Relaxed structures from a DFT study of Fe on Ta's site at the top of the slip by 1/2[1-11] on (110) in Ta (Im-3m)

They can include metastable forms and reference structures, such as a clean host or a free molecule. Learned potentials proposed many of the starting structures, and made any amorphous part.

A guest at one site (FeTa107, net moment 0.2 μB), relaxed in r2SCAN with the slip held:
108
Lattice="7.6326 -5.3971 0 1.9081 10.7941 0 -1.4311 0 21.1746" pbc="T T T"
Ta 5.806 -4.042 1.091
Ta 7.654 -1.425 1.089
Ta 1.887 -1.274 1.09
Ta 4.77 -1.349 1.091
Fe 0.954 1.349 1.093
Ta 3.735 1.344 1.09
Ta 6.661 1.325 1.088
Ta 5.724 4.048 1.09
Ta 8.569 4.021 1.089
Ta 2.88 4.074 1.091
Ta 1.908 6.746 1.089
Ta 4.788 6.77 1.09
Ta 3.82 -2.695 3.418
Ta 6.664 -2.689 3.448
Ta 0.024 0.032 3.361
Ta 2.874 -0.009 3.447
Ta 5.72 -0.003 3.417
Ta 1.885 2.667 3.363
Ta 4.761 2.694 3.413
Ta 7.633 2.698 3.419
Ta 0.952 5.387 3.413
Ta 3.816 5.398 3.419
Ta 6.688 5.401 3.414
Ta 2.865 8.106 3.413
Ta 5.732 -4.057 5.737
Ta 7.641 -1.352 5.739
Ta 1.9 -1.346 5.739
Ta 6.676 1.345 5.736
Ta 0.953 1.35 5.723
Ta 3.808 1.358 5.736
Ta 2.857 4.042 5.725
Ta 5.724 4.047 5.734
Ta 8.592 4.053 5.725
Ta 1.908 6.747 5.734
Ta 4.773 6.75 5.736
Ta 4.771 -1.349 5.753
Ta 3.816 -2.701 8.098
Ta 6.679 -2.699 8.088
Ta 0.001 0 8.087
Ta 2.864 0 8.085
Ta 5.725 -0.002 8.099
Ta 1.908 2.701 8.088
Ta 4.77 2.7 8.088
Ta 7.632 2.7 8.087
Ta 0.954 5.401 8.09
Ta 3.816 5.398 8.087
Ta 6.678 5.394 8.089
Ta 2.86 8.095 8.089
Ta 5.247 -2.697 10.581
Ta 1.431 -0.001 10.576
Ta 4.294 0 10.58
Ta 7.158 0 10.583
Ta 0.478 2.697 10.58
Ta 3.341 2.699 10.578
Ta 6.204 2.699 10.578
Ta 2.386 5.395 10.579
Ta 5.245 5.397 10.577
Ta 8.108 5.398 10.581
Ta 1.43 8.096 10.58
Ta 4.291 8.097 10.58
Ta 6.204 -1.352 12.936
Ta 3.338 -1.348 12.929
Ta -0.478 1.35 12.936
Ta 5.251 1.35 12.932
Ta 2.384 1.35 12.934
Ta 1.434 4.047 12.934
Ta 4.294 4.048 12.93
Ta 7.154 4.047 12.933
Ta 0.478 6.745 12.932
Ta 3.337 6.746 12.931
Ta 6.201 6.747 12.935
Ta 2.382 9.447 12.934
Ta 4.295 0.002 15.245
Ta 4.292 8.095 15.245
Ta 5.246 -2.697 15.262
Ta 1.431 -0.002 15.261
Ta 7.157 0.001 15.257
Ta 0.479 2.699 15.26
Ta 3.342 2.7 15.257
Ta 6.202 2.698 15.258
Ta 2.386 5.397 15.26
Ta 5.246 5.397 15.256
Ta 8.107 5.396 15.26
Ta 1.43 8.094 15.256
Ta 6.211 -1.351 17.603
Ta 3.34 -1.348 17.584
Ta -0.477 1.349 17.616
Ta 5.243 1.346 17.602
Ta 2.378 1.358 17.603
Ta 1.425 4.04 17.618
Ta 4.293 4.049 17.605
Ta 7.161 4.054 17.618
Ta 0.478 6.745 17.605
Ta 6.209 6.737 17.603
Ta 3.344 6.751 17.603
Ta 2.376 9.446 17.603
Ta 5.231 -2.688 19.912
Ta 1.449 -0.013 19.912
Ta 4.289 -0.003 19.941
Ta 7.152 -0.009 19.946
Ta 3.329 2.695 19.946
Ta 6.202 2.7 19.938
Ta 2.384 5.397 19.938
Ta 5.258 5.402 19.946
Ta 1.434 8.106 19.945
Ta 4.298 8.099 19.942
Ta 0.451 2.662 20.002
Ta 8.137 5.432 20

A guest at one site (FeTa107, net moment 0.9 μB), relaxed in r2SCAN with the slip held:
108
Lattice="7.6326 -5.3971 0 1.9081 10.7941 0 -1.4311 0 21.1746" pbc="T T T"
Ta 5.722 -4.047 1.101
Ta 1.91 -1.35 1.099
Ta 4.769 -1.347 1.094
Ta 7.632 -1.349 1.1
Ta 6.679 1.346 1.103
Ta 0.956 1.353 1.095
Ta 3.818 1.353 1.1
Ta 2.863 4.05 1.103
Ta 5.723 4.046 1.102
Ta 8.585 4.045 1.096
Ta 1.908 6.743 1.101
Ta 4.77 6.745 1.094
Ta 3.817 -2.699 3.424
Ta 6.693 -2.701 3.441
Ta 0.002 -0.001 3.435
Ta 2.86 0.016 3.434
Ta 6.683 5.381 3.435
Ta 2.85 8.096 3.443
Ta 5.727 -0.004 3.45
Ta 1.907 2.704 3.454
Ta 4.769 2.699 3.45
Ta 7.634 2.695 3.455
Ta 0.952 5.398 3.453
Ta 3.811 5.401 3.451
Ta 5.713 -4.036 5.727
Ta 1.923 -1.362 5.726
Ta 4.775 -1.356 5.764
Ta 7.637 -1.369 5.78
Ta 0.951 1.319 5.784
Ta 6.68 1.333 5.782
Ta 3.819 1.352 5.772
Ta 5.722 4.044 5.773
Ta 2.859 4.064 5.781
Ta 8.591 4.078 5.786
Ta 1.903 6.767 5.78
Ta 4.765 6.752 5.763
Fe 0.005 -0.001 7.972
Ta 6.726 -2.894 8.11
Ta 3.817 -2.699 8.1
Ta 5.712 -0.112 8.126
Ta 2.822 0.021 8.059
Ta 1.93 2.728 8.12
Ta 4.769 2.699 8.115
Ta 7.61 2.671 8.122
Ta 0.953 5.398 8.131
Ta 6.718 5.376 8.058
Ta 3.826 5.509 8.125
Ta 2.813 8.288 8.108
Ta 1.377 0.022 10.483
Ta 8.162 5.377 10.481
Ta 5.26 -2.686 10.554
Ta 4.248 0.004 10.566
Ta 7.134 0.027 10.601
Ta 3.34 2.693 10.596
Ta 6.199 2.702 10.595
Ta 0.482 2.761 10.597
Ta 2.408 5.366 10.6
Ta 5.294 5.396 10.564
Ta 1.428 8.029 10.597
Ta 4.279 8.09 10.553
Ta 3.336 -1.36 12.917
Ta 6.194 -1.35 12.929
Ta -0.484 1.343 12.893
Ta 2.372 1.331 12.907
Ta 5.235 1.348 12.928
Ta 1.432 4.044 12.932
Ta 4.303 4.052 12.926
Ta 7.169 4.066 12.905
Ta 0.475 6.75 12.933
Ta 3.346 6.748 12.927
Ta 6.206 6.757 12.916
Ta 2.395 9.448 12.893
Ta 5.252 -2.701 15.239
Ta 1.43 -0.004 15.235
Ta 4.292 -0.006 15.241
Ta 7.153 0 15.25
Ta 0.481 2.69 15.24
Ta 3.343 2.693 15.245
Ta 6.197 2.705 15.244
Ta 2.387 5.398 15.25
Ta 5.249 5.403 15.238
Ta 8.111 5.401 15.234
Ta 1.427 8.103 15.238
Ta 4.29 8.098 15.238
Ta 3.34 -1.349 17.587
Ta 6.204 -1.349 17.59
Ta -0.474 1.348 17.585
Ta 2.386 1.348 17.587
Ta 5.249 1.351 17.593
Ta 1.432 4.046 17.59
Ta 4.29 4.048 17.59
Ta 7.153 4.049 17.586
Ta 0.476 6.747 17.588
Ta 3.337 6.747 17.59
Ta 6.202 6.748 17.586
Ta 2.384 9.443 17.583
Ta 5.248 -2.701 19.93
Ta 1.429 0 19.927
Ta 4.293 0.001 19.932
Ta 7.154 0.001 19.931
Ta 0.478 2.698 19.93
Ta 3.341 2.699 19.934
Ta 6.201 2.699 19.931
Ta 2.384 5.396 19.932
Ta 5.25 5.397 19.929
Ta 8.109 5.396 19.926
Ta 1.431 8.097 19.931
Ta 4.294 8.096 19.925

A guest at one site (FeTa107, net moment 0.6 μB), relaxed in r2SCAN with the slip held:
108
Lattice="7.6326 -5.3971 0 1.9081 10.7941 0 -1.4311 0 21.1746" pbc="T T T"
Ta 5.731 -4.057 1.103
Ta 4.769 -1.35 1.081
Ta 7.642 -1.351 1.102
Ta 1.898 -1.346 1.103
Ta 6.676 1.344 1.103
Ta 0.955 1.351 1.11
Ta 3.81 1.358 1.101
Ta 2.857 4.042 1.116
Ta 5.724 4.047 1.103
Ta 8.591 4.053 1.116
Ta 1.909 6.746 1.105
Ta 4.774 6.752 1.104
Ta 3.821 -2.695 3.446
Ta 6.663 -2.69 3.412
Ta 2.879 -0.01 3.412
Ta 5.721 -0.004 3.445
Ta 4.763 2.695 3.447
Ta 7.633 2.697 3.444
Ta 3.815 5.399 3.443
Ta 6.686 5.401 3.448
Ta 0.025 0.036 3.491
Ta 1.884 2.662 3.491
Ta 0.951 5.388 3.451
Ta 2.865 8.106 3.451
Ta 5.79 -4.045 5.745
Fe 0.954 1.349 5.723
Ta 3.751 1.348 5.743
Ta 6.665 1.328 5.749
Ta 8.573 4.027 5.75
Ta 4.785 6.767 5.75
Ta 4.77 -1.35 5.756
Ta 7.652 -1.423 5.751
Ta 1.888 -1.276 5.751
Ta 5.724 4.048 5.755
Ta 2.876 4.07 5.751
Ta 1.909 6.747 5.757
Ta 0.023 0.035 8.02
Ta 1.886 2.664 8.022
Ta 3.809 -2.699 8.089
Ta 6.658 -2.688 8.111
Ta 2.882 -0.011 8.108
Ta 5.733 -0.002 8.088
Ta 4.761 2.684 8.082
Ta 7.633 2.705 8.094
Ta 0.955 5.38 8.091
Ta 3.814 5.392 8.094
Ta 6.686 5.409 8.082
Ta 2.862 8.116 8.09
Ta 3.327 2.698 10.548
Ta 8.124 5.397 10.547
Ta 5.241 -2.701 10.589
Ta 1.428 -0.003 10.55
Ta 4.3 0.005 10.586
Ta 7.157 0.008 10.576
Ta 0.48 2.699 10.552
Ta 6.198 2.701 10.573
Ta 2.386 5.397 10.579
Ta 5.252 5.398 10.573
Ta 1.429 8.091 10.579
Ta 4.29 8.088 10.576
Ta 6.203 -1.35 12.927
Ta 3.339 -1.347 12.927
Ta -0.475 1.348 12.918
Ta 2.383 1.349 12.916
Ta 5.245 1.351 12.924
Ta 1.431 4.044 12.921
Ta 4.291 4.048 12.921
Ta 7.157 4.048 12.921
Ta 0.478 6.745 12.928
Ta 3.339 6.747 12.928
Ta 6.204 6.746 12.925
Ta 2.385 9.447 12.92
Ta 5.248 -2.699 15.246
Ta 1.43 0.001 15.241
Ta 4.293 0 15.246
Ta 7.158 -0.002 15.25
Ta 0.479 2.697 15.245
Ta 3.34 2.699 15.242
Ta 6.201 2.697 15.247
Ta 2.387 5.397 15.248
Ta 5.247 5.397 15.245
Ta 8.108 5.398 15.245
Ta 1.429 8.096 15.247
Ta 4.292 8.098 15.249
Ta 6.204 -1.352 17.596
Ta 3.338 -1.348 17.59
Ta -0.478 1.35 17.593
Ta 2.383 1.35 17.592
Ta 5.25 1.349 17.592
Ta 1.435 4.049 17.594
Ta 4.294 4.048 17.591
Ta 7.153 4.046 17.593
Ta 0.478 6.745 17.592
Ta 3.337 6.746 17.593
Ta 6.203 6.747 17.594
Ta 2.382 9.447 17.595
Ta 5.247 -2.697 19.941
Ta 1.431 -0.001 19.94
Ta 4.295 0.002 19.924
Ta 7.156 0 19.936
Ta 0.48 2.7 19.936
Ta 3.341 2.7 19.935
Ta 6.202 2.698 19.94
Ta 2.386 5.397 19.94
Ta 5.247 5.396 19.936
Ta 8.107 5.396 19.937
Ta 1.429 8.096 19.937
Ta 4.291 8.094 19.924

A guest at one site (FeTa107, net moment 0.2 μB), relaxed in r2SCAN with the slip held:
108
Lattice="7.6326 -5.3971 0 1.9081 10.7941 0 -1.4311 0 21.1746" pbc="T T T"
Ta 5.711 -4.038 1.076
Ta 1.922 -1.36 1.076
Ta 4.767 -1.354 1.104
Ta 7.631 -1.359 1.107
Ta 3.807 1.345 1.107
Ta 6.679 1.349 1.102
Ta 2.861 4.048 1.102
Ta 5.734 4.053 1.109
Ta 1.91 6.756 1.107
Ta 4.774 6.751 1.104
Ta 0.931 1.315 1.162
Ta 8.61 4.082 1.161
Ta 6.698 -2.77 3.429
Ta 3.817 -2.698 3.428
Fe 0 0 3.435
Ta 2.789 -0.006 3.429
Ta 5.706 -0.023 3.431
Ta 1.924 2.724 3.433
Ta 4.771 2.698 3.432
Ta 7.617 2.673 3.432
Ta 0.954 5.397 3.432
Ta 3.834 5.42 3.431
Ta 6.752 5.403 3.43
Ta 2.844 8.167 3.429
Ta 4.768 -1.352 5.736
Ta 7.631 -1.358 5.733
Ta 0.929 1.312 5.679
Ta 3.808 1.345 5.734
Ta 6.681 1.351 5.74
Ta 2.86 4.047 5.74
Ta 5.732 4.051 5.734
Ta 8.612 4.085 5.679
Ta 4.773 6.749 5.736
Ta 1.91 6.755 5.732
Ta 5.709 -4.035 5.761
Ta 1.924 -1.362 5.762
Ta 3.817 -2.7 8.097
Ta 6.687 -2.7 8.087
Ta 0 -0.001 8.073
Ta 2.858 0 8.084
Ta 5.725 -0.002 8.086
Ta 1.904 2.691 8.073
Ta 4.77 2.699 8.083
Ta 7.637 2.708 8.072
Ta 0.953 5.398 8.086
Ta 3.815 5.399 8.086
Ta 6.684 5.397 8.084
Ta 2.854 8.096 8.088
Ta 5.251 -2.697 10.577
Ta 1.428 0 10.571
Ta 4.293 0.001 10.575
Ta 7.155 0.001 10.576
Ta 0.482 2.7 10.57
Ta 3.339 2.699 10.571
Ta 6.2 2.697 10.571
Ta 2.386 5.397 10.576
Ta 5.248 5.395 10.575
Ta 8.112 5.397 10.572
Ta 1.426 8.094 10.57
Ta 4.293 8.095 10.577
Ta 6.202 -1.35 12.93
Ta 3.34 -1.349 12.928
Ta -0.475 1.349 12.929
Ta 2.387 1.349 12.926
Ta 5.248 1.348 12.929
Ta 1.432 4.047 12.928
Ta 4.292 4.048 12.928
Ta 7.153 4.049 12.929
Ta 0.476 6.746 12.927
Ta 3.339 6.747 12.929
Ta 6.201 6.747 12.928
Ta 2.384 9.445 12.925
Ta 7.156 0.001 15.25
Ta 3.34 2.698 15.25
Ta 2.384 5.396 15.249
Ta 4.292 8.097 15.246
Ta 5.25 -2.701 15.253
Ta 1.43 0.001 15.251
Ta 4.296 0 15.25
Ta 0.48 2.699 15.252
Ta 6.2 2.697 15.253
Ta 5.248 5.397 15.252
Ta 8.109 5.398 15.253
Ta 1.428 8.098 15.251
Ta 3.341 -1.348 17.587
Ta 6.203 -1.348 17.599
Ta 2.387 1.35 17.599
Ta 5.248 1.349 17.601
Ta -0.476 1.35 17.601
Ta 1.432 4.046 17.601
Ta 4.292 4.046 17.599
Ta 7.153 4.048 17.601
Ta 0.476 6.745 17.599
Ta 3.337 6.747 17.587
Ta 6.201 6.748 17.603
Ta 2.385 9.444 17.603
Ta 5.257 -2.702 19.941
Ta 1.424 0.008 19.941
Ta 4.29 -0.005 19.94
Ta 7.156 0 19.944
Ta 3.339 2.699 19.944
Ta 2.389 5.402 19.939
Ta 5.254 5.39 19.942
Ta 1.422 8.099 19.941
Ta 4.293 8.095 19.921
Ta 0.472 2.69 19.957
Ta 6.206 2.706 19.956
Ta 8.11 5.397 19.954

A guest at one site (FeTa107, net moment 0.1 μB), relaxed in r2SCAN with the slip held:
108
Lattice="7.6326 -5.3971 0 1.9081 10.7941 0 -1.4311 0 21.1746" pbc="T T T"
Ta 1.934 -1.314 1.018
Ta 3.792 1.313 1.018
Ta 5.729 -4.044 1.076
Ta 4.787 -1.362 1.106
Ta 7.629 -1.352 1.076
Ta 6.668 1.344 1.073
Ta 0.939 1.362 1.106
Ta 2.86 4.037 1.073
Ta 5.724 4.047 1.078
Ta 8.595 4.053 1.073
Ta 1.907 6.747 1.078
Ta 4.773 6.757 1.073
Ta 3.807 -2.695 3.419
Ta 6.679 -2.698 3.439
Ta 0.007 -0.007 3.42
Ta 2.862 -0.001 3.406
Ta 5.718 0.008 3.419
Ta 1.917 2.694 3.42
Ta 4.766 2.692 3.403
Ta 7.633 2.698 3.418
Ta 0.951 5.393 3.42
Ta 3.816 5.397 3.417
Ta 6.681 5.401 3.419
Ta 2.866 8.103 3.403
Ta 4.771 -1.352 5.736
Ta 1.907 -1.35 5.739
Ta 3.818 1.349 5.739
Ta 6.68 1.349 5.741
Ta 0.954 1.35 5.737
Ta 2.863 4.047 5.74
Ta 5.723 4.047 5.739
Ta 8.585 4.049 5.742
Ta 1.908 6.748 5.738
Ta 4.769 6.747 5.741
Ta 5.722 -4.049 5.752
Ta 7.636 -1.348 5.752
Ta 3.813 -2.699 8.093
Ta 6.681 -2.699 8.099
Ta 0.001 0.002 8.094
Ta 2.864 0 8.096
Ta 5.724 -0.001 8.093
Ta 1.911 2.698 8.095
Ta 4.772 2.697 8.094
Ta 7.632 2.699 8.096
Ta 0.956 5.398 8.096
Ta 3.815 5.397 8.097
Ta 6.676 5.397 8.096
Ta 2.859 8.097 8.096
Ta 5.245 -2.698 10.581
Ta 1.429 0 10.584
Ta 4.293 -0.002 10.586
Ta 7.158 0 10.584
Ta 0.48 2.699 10.587
Ta 3.343 2.698 10.584
Ta 6.202 2.698 10.584
Ta 2.386 5.397 10.583
Ta 5.246 5.397 10.584
Ta 8.11 5.399 10.587
Ta 1.429 8.097 10.586
Ta 4.291 8.096 10.585
Ta 3.34 -1.35 12.943
Ta 6.204 -1.348 12.928
Ta 2.386 1.35 12.942
Ta 5.249 1.348 12.938
Ta -0.478 1.352 12.944
Ta 1.433 4.048 12.939
Ta 4.293 4.046 12.942
Ta 7.154 4.048 12.939
Ta 0.479 6.747 12.942
Ta 3.338 6.747 12.94
Ta 6.199 6.745 12.928
Ta 2.383 9.445 12.942
Ta 5.247 -2.699 15.241
Ta 1.431 0.001 15.274
Ta 4.286 0.007 15.261
Ta 7.153 -0.004 15.261
Ta 0.486 2.695 15.261
Ta 3.335 2.691 15.277
Ta 6.201 2.699 15.262
Ta 2.386 5.397 15.264
Ta 5.251 5.401 15.261
Ta 8.116 5.389 15.261
Ta 1.436 8.102 15.277
Ta 4.284 8.1 15.261
Ta 3.355 -1.362 17.574
Ta 6.197 -1.353 17.604
Ta 5.239 1.344 17.607
Ta -0.493 1.362 17.574
Ta 1.428 4.037 17.607
Ta 4.294 4.047 17.602
Ta 7.166 4.054 17.608
Ta 0.477 6.747 17.602
Ta 6.205 6.749 17.605
Ta 3.342 6.757 17.607
Ta 2.36 1.314 17.662
Ta 2.41 9.481 17.662
Ta 6.284 -5.39 19.929
Ta 5.247 -2.699 19.927
Ta 2.364 -2.623 19.927
Fe 1.431 0 19.927
Ta 4.211 -0.007 19.926
Ta 7.137 -0.023 19.926
Ta 0.498 2.623 19.928
Ta 3.358 2.724 19.927
Ta 6.201 2.699 19.927
Ta 2.385 5.397 19.927
Ta 5.265 5.42 19.928
Ta 1.413 8.071 19.928
